DFT results

Calculations on the complex formed by a Mg dopant on a Ga site and a Mg dopant on a Ga site in cubic gallium phosphide (charge -1, spin 1/2, about C2v symmetry, nucleus: P with 4 Ga at 2.35 to 2.37 Å, 3.76 Å from the atom with the most spin, mean of 4 alike) with r2SCAN on HSE06 geometries (remark: probably depends on the cell's size; the isotropic part lacks core polarization) yield an isotropic hfcc a(³¹P) of 10.6 MHz and a dipolar ³¹P hyperfine coupling T (A∥ = A_iso + 2T) of 9.62 MHz.

With PBEsol on HSE06 geometries, we obtain for a Ga dopant on a P site in ZB indium phosphide (charge -1, spin 1/2, about C1 symmetry, nucleus: P with 4 In at 2.55 to 2.62 Å, 4.09 Å from the atom with the most spin) (remark: the isotropic part lacks core polarization; in a test radical the isotropic part was over 25% off the all-electron value) an isotropic hfcc a(³¹P) of 70.0 MHz and a dipolar ³¹P hyperfine coupling T (A∥ = A_iso + 2T) of 18.7 MHz.